We ran HSE06 on r2SCAN geometries on an O atom (bonded to 2 In and 1 Ga at 1.85 to 2.15 Å) in amorphous In-Ga-Zn oxide (In:Ga:Zn = 2:1:3) (defect-free, quenched sample 3) (remark: such values missed their lab check; a learned potential made the glass) and found that its C_Q(¹⁷O) is 4.47 MHz. When an O atom (bonded to 3 In and 1 Zn; 3.91 Å from the defect) at an O vacancy (charge +2; the missing O was bonded to 1 In, 1 Ga and 2 Zn; nearest metals Zn at 1.9 Å, Ga at 2.2 Å, In at 2.6 Å, Zn at 2.7 Å and Zn at 3.0 Å) in low-density amorphous structure of InGaZnO4 at 4.75 grams per cubic centimetre is calculated with r2SCAN meta-GGA (remark: such values missed their lab check; a learned potential made the glass; includes a lasting rearrangement of the glass), the C_Q(¹⁷O) is 2.73 MHz and the EFG asymmetry parameter η is 0.37. We ran HSE06 on r2SCAN geometries on an O atom (bonded to 3 Ga at 1.86 to 1.92 Å) (the higher in coupling of 2 such) in amorphous Ga-Zn oxide (Ga:Zn = 5:1) (defect-free, quenched sample 3) (remark: such values missed their lab check; a learned potential made the glass) and found that its C_Q(¹⁷O) is 5.45 MHz. We ran LAK on r2SCAN geometries on an O atom (bonded to 1 In and 2 Ga; 3.61 Å from the defect) at an O vacancy with two H 3.9 and 4.1 Å away (charge 0; as two H on metals; the missing O was bonded to 3 Ga; the metals nearest to the vacant site are Ga at 2.1 Å, Ga at 2.1 Å, Ga at 2.8 Å, Ga at 2.9 Å and Ga at 2.9 Å) in amorphous In-Ga oxide (In:Ga = 1:5) (remark: such values missed their lab check; a learned potential made the glass; includes a lasting rearrangement of the glass) and found that its C_Q(¹⁷O) is 4.61 MHz. When an O atom (bonded to 4 In; 3.45 Å from the defect) at an O vacancy (charge 0; the missing O was bonded to 2 In and 2 Zn; nearest metals Zn at 1.4 Å, Zn at 1.5 Å, In at 2.4 Å, In at 2.6 Å and Zn at 3.6 Å) in amorphous phase of In-Ga-Zn-O with 3:1:1 cation stoichiometry is calculated with r2SCAN meta-GGA (remark: such values missed their lab check; a learned potential made the glass), the C_Q(¹⁷O) is 3.73 MHz and the EFG asymmetry parameter η is 0.66. We ran LAK on r2SCAN geometries on an O atom (bonded to 1 In, 1 Ga and 2 Zn; 2.58 Å from the defect) at interstitial H (charge -1; as H on metal; nearest metals In at 1.9 Å, In at 2.1 Å, Zn at 2.7 Å, Zn at 2.9 Å and In at 3.1 Å) in amorphous phase of In-Ga-Zn-O with 5:1:6 cation stoichiometry (remark: such values missed their lab check; a learned potential made the glass; usually not the lowest form at this charge) and found that its C_Q(¹⁷O) is -3.87 MHz. When an O atom (bonded to 2 In and 1 Ga; 3.64 Å from the defect) at interstitial H (charge +1; as a hydroxyl; nearest metals Zn at 2.3 Å, In at 2.4 Å, In at 2.6 Å, In at 2.7 Å and In at 3.5 Å) in amorphous phase of In-Ga-Zn-O with 3:2:1 cation stoichiometry is calculated with LAK on r2SCAN geometries (remark: such values missed their lab check; a learned potential made the glass), the C_Q(¹⁷O) is 5.40 MHz. We ran HSE06 on r2SCAN geometries on an O atom (bonded to 2 In and 2 Ga; 2.84 Å from the defect) at interstitial H (charge +1; as a hydroxyl; nearest metals Ga at 2.4 Å, Ga at 2.5 Å, In at 2.7 Å, Ga at 2.9 Å and Ga at 3.0 Å) in amorphous phase of In-Ga-Zn-O with 2:3:1 cation stoichiometry (remark: such values missed their lab check; a learned potential made the glass; the sign means little, as η is near 1) and found that its C_Q(¹⁷O) is -2.39 MHz. When an O atom (bonded to 4 In at 2.15 to 2.26 Å) in a-InZnO (In:Zn = 5:1) (defect-free, quenched sample 6) is calculated with HSE06 on r2SCAN geometries (remark: such values missed their lab check; a learned potential made the glass), the C_Q(¹⁷O) is 2.43 MHz. When an O atom (bonded to 2 In and 1 Ga; 3.78 Å from the defect) at interstitial H (charge +1; as a hydroxyl; nearest metals Ga at 2.4 Å, In at 2.6 Å, Ga at 3.1 Å, Ga at 3.2 Å and In at 3.2 Å) in a-InGaO (In:Ga = 1:2) is calculated with r2SCAN meta-GGA (remark: such values missed their lab check; a learned potential made the glass; includes a lasting rearrangement of the glass), the C_Q(¹⁷O) is 4.31 MHz and the EFG asymmetry parameter η is 0.46. We ran LAK on r2SCAN geometries on an O atom (bonded to 2 Ga and 2 Zn; 3.82 Å from the defect) at interstitial H (charge -1; as a hydroxyl; nearest metals Zn at 2.2 Å, Zn at 2.5 Å, Ga at 2.7 Å, Ga at 2.8 Å and Ga at 3.0 Å) in amorphous Ga-Zn oxide (Ga:Zn = 1:1) (remark: such values missed their lab check; a learned potential made the glass; metals trap two of the electrons) and found that its C_Q(¹⁷O) is 3.28 MHz. When an O atom (bonded to 3 In and 1 Zn at 2.07 to 2.19 Å) in a-InZnO (In:Zn = 2:1) (defect-free, quenched sample 6) is calculated with r2SCAN meta-GGA (remark: such values missed their lab check; a learned potential made the glass), the C_Q(¹⁷O) is 2.06 MHz and the EFG asymmetry parameter η is 0.81.